Calculations on the (100) surface of Ta5Co (space group C2/m) (4.8 Å film) with HSE12s (remark: doubtful: it includes the strain energy of another functional's geometry) yield a surface energy of 2.46 J/m². Calculations on the (1 0 0) surface of KRbS4Sb2 (space group C2) (film thickness 11.4 Å) with r2SCAN+D3(BJ) yield a surface energy of 0.37 J/m².